Computed values

| compound | functional | result |
|---|---|---|
| fourfold O beside Nb and Si in HfO2 at Δμ(O) = −3 eV | HSE | thermal ionization energy of the first trapped electron 1.82 eV; optical ionization energy of the first trapped electron 2.70 eV; correlation energy (U) 0.621 eV; binding energy Eb 0.139 eV |
| 4-fold coordinated vacancy with a neighboring Sc atom in Y2O3 at a relative chemical potential Δμ(O) of −2 eV | VASP (PBEsol, Makov-Payne) | thermal ionization energy of the first trapped electron 1.79 eV; relaxation energy E_rel of the first electron 0.888 eV; correlation energy (U) 0.780 eV; binding energy Eb 0.484 eV |